DFT results

We ran AM05 on Cs2CrClBr5 in I4mm (in the ferromagnetic phase) (remark: doubtful: it includes the strain energy of another functional's geometry) and found that its energy of formation is -1.42 eV/atom.
When HfZrCN in P4mm is calculated with optB86b-vdW, the energy of formation is -1.55 eV/atom.
We ran r2SCAN meta-GGA on Zn5In2S8 in I-4m2 and found that its energy of formation is -0.89 eV/atom.
We ran DFT (PBEsol) on LaTiNbO6 in P-31c and found that its energy of formation is -3.16 eV/atom.
We ran DFT-LDA on Hf3Fe2Ni in I4/mmm (I4/mmm site ordering, fraction of unlike pairs = 67%) (remark: doubtful: it includes the strain energy of another functional's geometry) and found that its energy of formation is -0.42 eV/atom.
We ran SevenNet-l3i5 (machine-learned potential) on ordered Cs0.5Rb0.5O in C2/c and found that its energy of formation is -1.00 eV/atom.
When MgHf4Co5 in P4/mmm is calculated with DFT (PBEsol), the energy of formation is -0.34 eV/atom.
We ran r2SCAN meta-GGA on ordered Y2Hf1.5Zr1.5O9 in Cm and found that its energy of formation is -3.72 eV/atom.
We ran DFT (PBEsol) on Hg5PbS3Se3 in P3m1 and found that its energy of formation is -0.18 eV/atom.
When Hf2FeCo in P4/mmm is calculated with MACE-MPA-0 (machine-learned potential), the energy of formation is -0.36 eV/atom.
We ran DFT-LDA on ordered Rb0.25K1.75O in Imm2 (remark: doubtful: it includes the strain energy of another functional's geometry) and found that its energy of formation is -1.34 eV/atom.
We ran SevenNet-l3i5 (machine-learned potential) on Cr2Fe3Ni4 in C2/m and found that its energy of formation is -0.04 eV/atom.